Calculated properties

Calculations on the surface reaction CH3CH* + O* ⟶ CH2CH* + OH* on the Co(0001) slab with RPBE//rev-vdW-DF2 yield an E_act vs. separately adsorbed reactants of 1.40 eV.
With hybrid DFT (HSE06), we obtain for a defect pair of phosphorus replacing silicon and the oxygen self-interstitial (P(Si)–O(i)) in α-quartz silicon dioxide (energetically preferred configuration in each charge state) (remark: the supercell may bias an open shell's anisotropy; not checked against measurements) a defect level E(0/-1) − E_v, hydrostatic strain with ΔV/V₀ = -1.5% of 3.156 eV, a defect level E(0/-1) − E_v, hydrostatic strain with ΔV/V₀ = +1.5% of 3.084 eV, a (0/-1) charge transition level above the VBM at -2% biaxial strain in the (001) plane of 3.360 eV, a (0/-1) charge transition level above the VBM at +2% biaxial strain in the (001) plane of 2.869 eV, a defect level E(0/-1) − E_v in the most stable orientation, uniaxially stressed along [100] to -1% strain of 3.178 eV and a defect level E(0/-1) − E_v in the most stable orientation, uniaxially stressed along [100] to +1% strain of 3.051 eV.
Calculations on an In atom (bonded to 5 O; to 6 O without the defect; 2.58 Å from the defect) at an O vacancy (charge +2; the missing O was bonded to 1 In and 2 Zn; nearest metals Zn at 2.2 Å, In at 2.6 Å, Zn at 2.9 Å, Zn at 3.2 Å and In at 3.2 Å) in non-crystalline In–Ga–Zn oxide with [In]:[Ga]:[Zn] = 3:1:2 with DFT (r2SCAN) (remark: not checked against measurements; a learned potential made the glass; without the cell's charged background, about 0.2 eV higher per unit of positive charge; with the core hole its sign may differ) yield an initial-state contribution to the In 1s binding energy shift from the average over In atoms in the defect-free film of 0.35 eV and an In 1s binding energy shift in the initial-state approximation, relative to the same atom without the defect of 0.56 eV.
With r²SCAN+rVV10, we obtain for HfO2 (monoclinic, P21/c) (coherent with the (111) plane of the polar phase at 0% biaxial strain, in its own most stable orientation) (remark: the monoclinic phase is strongly distorted) an effective number of nearest neighbors of Hf of 6.2, a mean bond length at Hf sites of 2.114 Å, an effective number of nearest neighbors of O of 3.2 and a mean bond length at O sites of 2.118 Å.
With ωB97X-D3(BJ), we obtain for gaseous GeMeF (name: fluoro(methyl)germanium) a distance between Ge and C of 1.976 Å, a distance between Ge and F of 1.769 Å and a C–Ge–F angle of 95 °.
With PBEsol on rescaled r²SCAN geometries, we obtain for a free-standing 0.72 nm thick (100) film of Cu [Fm-3m] (4 atomic layers) (remark: this method missed its lab check on elements' work functions) an electron work function of 4.65 eV.
Calculations on LaAl4 [I4/mmm, No. 139] (geometry optimized at the r²SCAN level) with r²SCAN + SOC yield a product of bulk resistivity and electron mean free path for current along a, with constant mean free path of 15.1 ×10⁻¹⁶ Ω m², a resistivity–mean free path product for transport along c, constant-λ approximation of 10.9 ×10⁻¹⁶ Ω m² and a resistivity-mean free path product ρλ in the constant-λ approximation (from the orientationally averaged conductivity) of 13.4 ×10⁻¹⁶ Ω m².
Calculations on H at an interstitial site in amorphous In-Ga oxide (In:Ga = 1:5 at. ratio) (+1 charge state, OH with O bonded to Ga×2 (1.88/1.89 Å), d(H···O) = 1.44 Å to the next O) with DFT (r2SCAN) (remark: a learned potential made the glass; this method's wavenumbers just missed their lab check) yield a harmonic wavenumber of the O–H stretching mode of 2324 cm⁻¹, a length of the O–H bond of 1.043 Å and a Bader charge of the hydrogen atom of 0.65 e.
With r²SCAN+rVV10//rev-vdW-DF2, we obtain for SiH3N(C(CH3)(NCH3))(CH3) adsorbed on Si-terminated MnP-type RhSi(011) (axes b < a < c) (remark: the same calculation in rev-vdW-DF2 missed its lab check on binding energies; some starts fell apart, so it may be short-lived) a Gibbs adsorption energy within the harmonic approximation at 200 °C and 10 Pa of -0.38 eV, a Gibbs adsorption energy within the harmonic approximation at 300 °C and 10 Pa of -0.08 eV and a Gibbs adsorption energy within the harmonic approximation at 400 °C and 10 Pa of 0.21 eV.
Calculations on the L12 Al3Sc Σ5 (210)[001] symmetric tilt boundary with Co replacing Sc (solute coverage of 0.89 nm⁻²) with PBEsol + Landauer transport (remark: the same calculation in r2SCAN missed its lab check on pure metals' clean boundaries; may not be converged) yield a solute-induced increase in specific grain boundary resistance of 0.48 fΩ m², a resistance-area product of 1.96 fΩ m², a 1 − T̄ (T̄ = mean electron transmission probability) of 53.1 % and an area-normalised Landauer conductance, G/A of 0.2715 ×10¹⁵ S/m².
Calculations on the gas-phase dissociative ionization e⁻ + MoOCl(OtBu) → MoCl(OtBu)⁺ + O + 2 e⁻ with ωB97M-V//ωB97X-D3(BJ) (remark: not checked against measurements) yield a thermochemical reaction threshold ΔE(0 K) of 13.79 eV.
With DFT (r2SCAN), we obtain for an O atom (bonded to 2 In, 1 Ga and 1 Zn; 2.76 Å from the defect) at interstitial H (charge -1; as H on metal; nearest metals Ga at 1.6 Å, Zn at 1.7 Å, In at 2.9 Å, Zn at 3.0 Å and Zn at 3.5 Å) in non-crystalline InGaZnO4 (remark: such values missed their lab check; a learned potential made the glass; usually not the lowest form at this charge; includes a lasting rearrangement of the glass; the sign means little, as η is near 1) a nuclear quadrupole coupling constant C_Q of ¹⁷O of 2.76 MHz and an asymmetry η_Q of the quadrupole coupling tensor of 0.98.
With rev-vdW-DF2, we obtain for adsorbed Ta(CH2) on Si-terminated TaSi2(10-12) a d_min(Ta–Si), adsorbate Ta to surface Si of 2.53 Å, a d_min(Ta_ads-Ta_surf) of 2.98 Å, a d_min(C–Si), adsorbate C to surface Si of 1.91 Å, an internal Ta-C bond length of the adsorbate of 2.18 Å and an internal C-H bond length of the adsorbate of 1.10 Å.
Calculations on a defect pair of an aluminum substitutional and a carbon interstitial (Al(Si)–C(i)) in c-silicon (q = 0, S = 1/2, approximately C_2v symmetry) with r²SCAN on HSE06 geometries yield a total aluminum spin population of 0.00 electrons, a total carbon spin population of 0.58 electrons and a total silicon spin population of 0.42 electrons.
Calculations on the reaction Mo(cht)(CO)3 → Mo(cht)(CO)2* + CO* (Mo(cht)(CO)3 = tricarbonyl(cycloheptatriene)molybdenum) at a full inhibitor layer of acetic acid (bound by AcOH → C2H3O2* + ½ H2; 7.4 per nm²), less one molecule per cell, on clean tungsten (110) surface (1.48 nm² supercell, gas pressure 10 Pa) with transition-state theory on r²SCAN+rVV10 (remark: not checked against measurements; a lower path may exist; an unconfirmed saddle; with estimated vibrations) yield an Arrhenius activation energy of the reaction from the adsorbed state at 250 °C of 1.66 eV, a log10 of the prefactor of the reaction from the adsorbed state in s⁻¹ at 250 °C of 9.7, a base-10 logarithm of the unimolecular rate constant from the adsorbed state in s⁻¹ at 250 °C of -6.3, a log10 of the reverse rate constant in s⁻¹ at 250 °C of -6.9 and a lg of the reactive collision probability at the surface at 250 °C of -20.1.
With r²SCAN-D4//ωB97X-D3(BJ), we obtain for the gas-phase dissociative electron attachment e⁻ + BMe2(NHtBu) → BMe2⁻ + NHtBu (remark: not checked against measurements) a thermochemical reaction threshold ΔE(0 K) of 5.28 eV.